First-principles data

bare rutile TiO2(110), etch step *Ti + *OH + HCl(g) → *Ti-Cl + H2O(g) (HCl turning OH into H2O; once the site has reacted with 1 HCl), 1.15 nm² cell by RPBE//r2SCAN+rVV10 (remark: not checked against measurements; a better way to the gas may need less; no saddle was found; sensitive to the slab's thickness) → overall barrier including desorption (largest rise from any state to a later one) 0.83 eV
the gas-phase dissociation SiEtF → SiF + C2H5 by PBE0-D3(BJ)//ωB97X-D3(BJ) (remark: not checked against measurements) → bond dissociation energy at 0 K 2.91 eV
Si-terminated CoSi2(111) with an adlayer of CO, 1.12 nm² cell by r2SCAN+rVV10//rev-vdW-DF2 (remark: not checked against measurements) → mean adsorption energy (per adsorbate, negative for favorable adsorption) at a surface density of 0.9 nm⁻² -1.75 eV, mean adsorption energy (per adsorbate, negative for favorable adsorption) at a surface density of 3.6 nm⁻² -1.58 eV, mean adsorption energy (per adsorbate, negative for favorable adsorption) at a surface density of 5.4 nm⁻² -1.38 eV, mean adsorption energy (per adsorbate, negative for favorable adsorption) at a surface density of 8.1 nm⁻² -1.12 eV, mean adsorption energy (per adsorbate, negative for favorable adsorption) at a surface density of 9.9 nm⁻² -1.02 eV, mean adsorption energy (per adsorbate, negative for favorable adsorption) at a surface density of 11.7 nm⁻² -0.93 eV
transition state in the aqueous cleavage of the Si-Si bond of SiH(GeH3)2-SiH3 (a cluster model of SiGe) by HF, 3 further explicit waters, etchant at 1 mol/L, direct path with no adduct; at this point: Si-F forms, Si-Si breaks and 3 H transfers by ωB97M-V/SMD//B3LYP-D4 → Wiberg bond order (WBO) of the silicon–silicon bond to the leaving group 0.10, partial charge on the central Si from IAO population analysis 0.76 e, IAO partial charge of the leaving silicon atom -0.16 e, forming-bond Si–F Wiberg index 0.56
gas-phase reaction SiH2Cl2 + H2O → SiH2Cl(OH) + HCl by transition-state theory on CCSD(T)//PBE0-D3(BJ) (remark: not checked against measurements; the barrier from the reactants' complex may be much higher) → log10 of the pseudo-first-order rate constant in s⁻¹ at 100 Pa of co-reactant and 200 °C -4.8, log10 of the pseudo-first-order rate constant in s⁻¹ at 100 Pa of co-reactant and 300 °C -3.5, log10 of the pseudo-first-order rate constant in s⁻¹ at 100 Pa of co-reactant and 400 °C -2.6
BH3 adsorbed at the bare (110) facet of NiAl, coverage 1.08 per nm², intact by rev-vdW-DF2 (remark: the same calculation in r2SCAN+rVV10 missed its lab check) → adsorption energy with respect to 1/2 B2H6(g) -0.64 eV
antipolar orthorhombic (Pbca) Hf0.5Zr0.5O2 with Ca on 3.12% of the cation sites and compensating vacancies on 1.56% of the O sites, clamped to the polar phase's (001) plane at +3% biaxial strain, in its own lowest orientation, one quasi-random Zr16Hf15CaO63 cell by r2SCAN+rVV10 → average QTAIM atomic charge of Ca 1.59 e, average QTAIM atomic charge of Hf 2.73 e, average QTAIM atomic charge of Zr 2.69 e, average QTAIM atomic charge of O -1.36 e
SiBr3Cl(a) → SiBr3(a) + Cl(a) on the Si-terminated (111) face of TiSi2, Strukturbericht C54 by r2SCAN+rVV10//rev-vdW-DF2 (remark: the same calculation in rev-vdW-DF2 missed its lab check) → activation energy (Ea) relative to the adsorbed reactant state 0.68 eV, energy of the activated complex relative to the reactant in the gas phase 0.20 eV
Ge(100)-(2×1) with every dimer capped by one SH and one H, the SH groups aligned on one side of the row, surface Ge atom (bonded to H and 3 Ge; 2.1 Å below the surface's top heavy atom; one of 4 alike) by r2SCAN ΔSCF on r2SCAN+rVV10 geometries (remark: its lab check passed, but had no case like this; a 3p hole stands in for the 3d one) → germanium 3d5/2 ionisation energy referred to the vacuum level and calibrated against one measured line 34.26 eV, Ge 3d5/2 binding energy shift relative to the substrate peak 0.10 eV, Ge 3d5/2 CLS in the initial-state approximation, relative to the substrate peak -0.06 eV, Ge 3d5/2 XPS shift due to final-state effects, measured from the substrate's own peak 0.16 eV
Zn/Ta co-doped rocksalt GaN with 33.3% Zn and 16.7% Ta on the cation sites, stress-free, one quasi-random Ga24Zn16Ta8N48 cell by DFT-LDA (remark: not checked against measurements) → a lattice parameter 4.266 angstrom
dissociation of gaseous IrCl3(NH2)⁻ into IrCl3⁻ and NH2 by ωB97M-V//ωB97X-D3(BJ) (remark: not checked against measurements; a ground state's spin is unsure) → energy change on dissociation at 0 K 2.94 eV
theta-aluminium oxide in #12, vacancy-mediated magnesium diffusion on the aluminum sublattice, path: the lowest for long-range travel along one line, charge -4 by r2SCAN meta-GGA (remark: a rival form or path lies close; the pair may not be bound; not checked against measurements) → ΔP_min, lowest principal value of the transition-state elastic dipole tensor less the orientational average of the ground-state one (P > 0 for expansion) 1.4 eV, second-largest eigenvalue of the migration dipole tensor P_sad − ⟨Pgs⟩, ground state averaged over its orientations, positive sign for dilation 7.7 eV, max. principal value of the migration dipole tensor, transition state minus orientational average of the ground state (> 0 for expansion) 25.2 eV